Simulation summary

Within DD-PBE0 on HSE06 geometries, the Sn–In complex (SnSi–InSi) in diamond cubic Si (charge 0, spin 1/2, about C3v symmetry, nucleus: Si with 3 Si at 2.34 to 2.35 Å and 1 Sn at 2.52 Å, 2.52 Å from the atom with the most spin, mean of 3 alike) (remark: the isotropic part lacks core polarization) is found to have an isotropic ²⁹Si hyperfine parameter A_iso of 2.45 MHz and an anisotropic ²⁹Si hyperfine constant b (A∥ = a + 2b) of -3.53 MHz.